Computed values

amorphous InGaZnO4 (a-InGaZnO4), Zn atom (with a share of the trapped electrons; neighbours O at 1.91 and 1.93 Å; nearest metal In at 2.62 Å; 4.95 Å from the defect) at interstitial H (charge -1; as a hydroxyl; nearest metals In at 2.6 Å, Zn at 2.6 Å, Ga at 2.7 Å, Ga at 2.8 Å and In at 3.0 Å) / r²SCAN ΔSCF (remark: not checked against measurements; a learned potential made the glass; metals trap two of the electrons, and in HSE06 such forms are almost never as stable as charge +1; includes a lasting rearrangement of the glass; without the cell's charged background, about 0.2 eV higher per unit of positive charge) / Zn 2p core-level binding energy shift relative to the Zn average in the defect-free film 0.25 eV